Computed values

Formula, Symmetry, Case, Functional, Remark, Result
C (carbon), -, "freestanding sheet, -1.2% biaxial strain in its plane", AIREBO (force field), -, strain-induced change in total energy 10.41 meV atom⁻¹; average in-plane stress (tensile positive) -5.672 N/m
MgZnO2, R-3m, -1.5% uniaxial strain along [0001], PBE+U+D3(BJ)-ATM, -, strain-induced change in total energy 1.900 meV atom⁻¹; axial stress under uniaxial loading (tensile positive) -4.107 GPa
ZnCdP2S6, -, "freestanding sheet, +1% biaxial strain in its plane", PET-OMat-S (machine-learned potential), -, strain-induced change in total energy 1.605 meV atom⁻¹; average in-plane stress (tensile positive) 0.767 N/m
alpha-germanium telluride, -, +1.5% biaxial strain in the (0001) plane, LDA, -, strain-induced change in total energy 3.561 meV atom⁻¹; mean in-plane stress σ∥ (positive = tensile) 1.569 GPa
Pb3SnSeTe3, P4/mmm, -1% uniaxial strain along [110], LDA, -, strain-induced change in total energy 1.402 meV atom⁻¹; axial stress under uniaxial loading (tensile positive) -1.507 GPa
antifluorite sodium telluride, -, "+2.4% uniaxial strain along [111], other dimensions held", SCAN, doubtful: the cell may not be fully relaxed, strain-induced change in total energy 4.088 meV atom⁻¹; axial stress under uniaxial loading (tensile positive) 0.936 GPa
TaMo3S8, Imm2, +0.5% uniaxial strain along [001], vdW-DF, -, strain-induced change in total energy 0.259 meV atom⁻¹; axial stress under uniaxial loading (tensile positive) 0.819 GPa
4H-SiC, P63mc, +2.4% biaxial strain in the (0001) plane, PET-OMat-S (machine-learned potential), -, strain-induced change in total energy 20.45 meV atom⁻¹; mean in-plane stress σ∥ (positive = tensile) 12.35 GPa
InGa3Te2Se2, P3m1, -0.8% biaxial strain in the (0001) plane, PBE+D4, -, strain-induced change in total energy 1.025 meV atom⁻¹; mean in-plane stress σ∥ (positive = tensile) -0.727 GPa
GeSb2Te4 (GST124), R-3m, +0.5% biaxial strain in the (0001) plane, MACE-MPA-0 (machine-learned potential), -, strain-induced change in total energy 0.201 meV atom⁻¹; mean in-plane stress σ∥ (positive = tensile) 0.192 GPa
PdNiAg2, Pmmm, +1.6% biaxial strain in the (010) plane, SevenNet-l3i5 (machine-learned potential), -, strain-induced change in total energy 3.167 meV atom⁻¹; mean in-plane stress σ∥ (positive = tensile) 1.903 GPa
SnGe2SiO8, P-1, -1% biaxial strain in the (001) plane, CHGNet 0.3.0 (machine-learned potential), -, strain-induced change in total energy 1.956 meV atom⁻¹; mean in-plane stress σ∥ (positive = tensile) -3.214 GPa
westerveldite (iron arsenide), -, "+1.6% biaxial strain in the (001) plane, other dimensions held", MACE-MPA-0 (machine-learned potential), -, strain-induced change in total energy 5.463 meV atom⁻¹; mean in-plane stress σ∥ (positive = tensile) 3.873 GPa
SiC7, P-43m, +2% biaxial strain in the (001) plane, non-SCC DFTB+LJ (tight binding), -, strain-induced change in total energy 13.23 meV atom⁻¹; mean in-plane stress σ∥ (positive = tensile) 13.99 GPa
B2 ruthenium aluminide, Pm-3m, -1% biaxial strain in the (111) plane, CHGNet 0.3.0 (machine-learned potential), -, strain-induced change in total energy 1.688 meV atom⁻¹; mean in-plane stress σ∥ (positive = tensile) -2.029 GPa
Co2PtAl, Pmmm, -0.8% biaxial strain in the (100) plane, MACE-MPA-0 (machine-learned potential), -, strain-induced change in total energy 2.127 meV atom⁻¹; mean in-plane stress σ∥ (positive = tensile) -3.357 GPa
Ag4CuAl5, P-6m2, -0.75% uniaxial strain along [0001], EAM (force field), doubtful: it relaxed to a cell whose proportions differ from the given one's by over 8%, strain-induced change in total energy 0.334 meV atom⁻¹; axial stress under uniaxial loading (tensile positive) -0.885 GPa
In2GeHfO7, Cm, "+3% biaxial strain in the (001) plane, other dimensions held", MACE-MPA-0 (machine-learned potential), -, strain-induced change in total energy 22.73 meV atom⁻¹; mean in-plane stress σ∥ (positive = tensile) 7.870 GPa
HfSi5C4Ge2, Pmm2, +1.6% biaxial strain in the (100) plane, PBE, doubtful, strain-induced change in total energy 6.300 meV atom⁻¹
Li2TaNbO6, I4mm, +1.5% biaxial strain in the (001) plane, BLYP, -, strain-induced change in total energy 4.281 meV atom⁻¹; mean in-plane stress σ∥ (positive = tensile) 3.795 GPa
CaSc2Si2O8, P-3c1, -1.6% biaxial strain in the (0001) plane, PET-OMat-S (machine-learned potential), -, strain-induced change in total energy 2.899 meV atom⁻¹; mean in-plane stress σ∥ (positive = tensile) -1.943 GPa
open-framework silicon (Si24), Cmcm, -1.5% biaxial strain in the (100) plane, spline MEAM (force field), -, strain-induced change in total energy 7.240 meV atom⁻¹; mean in-plane stress σ∥ (positive = tensile) -3.710 GPa
rock-salt CsCl, Fm-3m, -2% biaxial strain in the (001) plane, PBEsol+SOC, -, strain-induced change in total energy 4.826 meV atom⁻¹; mean in-plane stress σ∥ (positive = tensile) -0.902 GPa
Ta5TiC6, C2/m, -3% biaxial strain in the (001) plane, PET-MAD-S 1.6 (machine-learned potential), -, strain-induced change in total energy 26.57 meV atom⁻¹; mean in-plane stress σ∥ (positive = tensile) -13.82 GPa
Li2TaSbO6, R3, "+2.4% biaxial strain in the (11-20) plane, other dimensions held", SevenNet-0 (machine-learned potential), -, strain-induced change in total energy 12.13 meV atom⁻¹; mean in-plane stress σ∥ (positive = tensile) 7.108 GPa
1T-tin diselenide, -, +2.4% biaxial strain in the (0001) plane, r2SCAN+rVV10, -, strain-induced change in total energy 11.22 meV atom⁻¹; mean in-plane stress σ∥ (positive = tensile) 2.763 GPa
Ga5AlN3Sb3, Pm, +1% biaxial strain in the (010) plane, MACE-MPA-0 (machine-learned potential), -, strain-induced change in total energy 0.654 meV atom⁻¹; mean in-plane stress σ∥ (positive = tensile) 0.466 GPa
L10 NiFe, P4/mmm, +1% biaxial strain in the (001) plane, EAM (force field), -, strain-induced change in total energy 0.981 meV atom⁻¹; mean in-plane stress σ∥ (positive = tensile) 1.452 GPa
ZrTiO4, Cm, "+2.4% biaxial strain in the (010) plane, other dimensions held", rigid-ion Morse (force field), -, strain-induced change in total energy 20.13 meV atom⁻¹; mean in-plane stress σ∥ (positive = tensile) 9.245 GPa
CoNi4Si10, Immm, -1% biaxial strain in the (100) plane, GFN1-xTB (tight binding), -, strain-induced change in total energy 1.190 meV atom⁻¹; mean in-plane stress σ∥ (positive = tensile) -1.343 GPa
BaSrTi2O6 (BST50), P4/mmm, -2.4% uniaxial strain along [100], r2SCAN, -, strain-induced change in total energy 6.998 meV atom⁻¹; axial stress under uniaxial loading (tensile positive) -7.653 GPa
ordered SnS0.8Se0.2, Immm, +2% biaxial strain in the (001) plane, PET-MAD-S 1.6 (machine-learned potential), -, strain-induced change in total energy 5.569 meV atom⁻¹; mean in-plane stress σ∥ (positive = tensile) 1.744 GPa